Simulation summary

Compound, Symmetry, System, Functional, Remark, Result
SiC, Pnnm, -, "the study of doping limits (r2SCAN, against HSE06's band edges)", -, p-type pinning energy relative to the VBM -0.59 eV; n-type doping limit below the CBM -0.82 eV; larger of the n-type and p-type doping limits -0.59 eV
Li2MgGeSe4, I-42m, -, HSE06, -, theoretical E_g (direct) 2.72 eV; theoretical electronic band gap E_g with SOC included 2.59 eV
monoclinic Ti5Zn2O12, C2/m, -, r²SCAN, -, volume 11.4 Å³ per atom
orthorhombic Cu2GeTe3, Imm2, (011)-oriented surface, r²SCAN, -, γ_surf 0.40 J/m2
trigonal V26Ti27YC54, P-3m1, -, r²SCAN, -, mass per unit volume 5.38 g/cm³; decomposition energy (negative if stable) 52 meV atom⁻¹; cohesive energy per atom 6.87 eV per atom; DOS at E_F 0.36 per eV per atom
monoclinic GdLi2SiN3, C2/m, -, r²SCAN, -, formation energy -1.15 eV per atom
orthorhombic Mo3NbAl8N16H8, Pmm2, -, r²SCAN, -, volume 9.6 Å³ per atom
RbScTe2, R-3m, (10-14) surface, r2SCAN+rVV10, -, VBM depth below vacuum 4.44 eV
monoclinic NiSm2CaO6, P21/c, -, HSE06, 4f levels left out, theoretical E_g (direct) 3.27 eV; theoretical electronic band gap E_g with SOC included 3.17 eV
orthorhombic Co2CaSrSi2, Pmma, -, r²SCAN, -, theoretical VBM–CBM gap 0.00 eV
rhombohedral AgBa3SbO6, R-3c, (12-32)-oriented surface, r²SCAN, -, γ_surf 0.90 J/m2
orthorhombic PdHf5Ge2, Cmcm, -, r²SCAN, -, mass per unit volume 12.40 g/cm³; decomposition energy (negative if stable) 104 meV atom⁻¹; cohesive energy per atom 6.06 eV per atom; DOS at E_F 0.63 per eV per atom
orthorhombic Sn3O4F4, Pbcn, -, r2SCAN+rVV10, -, bulk modulus B 70 GPa
hexagonal GaCo3Ge2, P6/mmm, -, r²SCAN, -, shear modulus of elasticity 90 GPa; modulus of elasticity 224 GPa
rhombohedral Rb3BO3, R-3c, -, HSE06, -, theoretical E_g (direct) 3.23 eV; theoretical electronic band gap E_g with SOC included 3.23 eV
triclinic U4MnN8, P-1, -, r²SCAN, -, formation energy -1.35 eV per atom